rev-vdW-DF2 run on Pt in place of one Zr atom 4.6 Å below the Si-terminated ZrSi2(021) surface, axes c < a < b, Pt relaxes off the site finished: Pt z-coordinate relative to the top atoms of the clean slab (positive towards vacuum) = -3.79 angstrom, Pt displacement from the ideal lattice site = 0.99 angstrom, r(Pt–nearest Si) = 2.41 angstrom, partial charge on Pt from Bader analysis = -1.29 e, maximum relaxation distance of any host atom = 0.47 angstrom